Calculated properties

ZrC (100)/CuTe (001) stack, fit 2 by r²SCAN+rVV10 => work of interfacial separation 0.502 J/m2, minimum interfacial distance 3.22 angstrom, Φ(ZrC) − Φ(CuTe) -0.542 eV
KLaTe2 (11-20) on top of Bi2Te3 (0001) by r²SCAN+rVV10 with HSE06 band edges => valence band offset ΔE_v (positive if lower in Bi2Te3) 0.343 eV, conduction band offset ΔE_c (positive if lower in Bi2Te3) 2.04 eV
Li (110)/Fe3Si (110) stack by r²SCAN+rVV10 => work of interfacial separation 2.12 J/m2, minimum interfacial distance 2.47 angstrom, Φ(Li) − Φ(Fe3Si) -1.47 eV
Zn(0001) on Hf-ended SrHfO3(101) (orthorhombic perovskite structure) by r²SCAN+rVV10 => interface spacing 2.53 angstrom
V6Si5 (110)/HfGeO4 (103) stack by r²SCAN+rVV10 => minimum interfacial distance 1.71 angstrom, interfacial dipole -0.641 eV
TbHg (110)/Ge4As2Te7 (0001) by r²SCAN+rVV10 with HSE06 band edges (remark: this method failed a lab check: a barrier's change between two metals on one substrate; 4f levels left out) => p-type barrier height 0.226 eV
NaNbO3/CaZr0.5Ge0.5O3 heterojunction (substrate: KSbO3(001)) by a dielectric-dependent hybrid with spin–orbit coupling => valence band offset ΔE_v (positive if lower in CaZr0.5Ge0.5O3) 0.500 eV, computed bandgap of NaNbO3 3.24 eV, computed bandgap of CaZr0.5Ge0.5O3 6.31 eV
Cd3Te2S in P3m1 by r2SCAN meta-GGA => net magnetic moment μ 0.00 μB/atom